Task: estimate the optB86b-vdW result for MAX-phase GaTi2N.
Answer: modulus of elasticity in shear (isotropic) 113 GPa, Young's modulus (isotropic average) 277 GPa, aggregate Poisson's ratio 0.221, stiffness matrix element C11 310 GPa, stiffness matrix element C12 83.0 GPa and stiffness matrix element C13 104 GPa

Task: estimate the AM05 result for scheelite-type MoBaO4.
Answer: modulus of elasticity in shear (isotropic) 23.8 GPa, Young's modulus (isotropic average) 62.7 GPa, aggregate Poisson's ratio 0.318, stiffness matrix element C11 90.5 GPa, stiffness matrix element C12 49.3 GPa and stiffness matrix element C13 40.5 GPa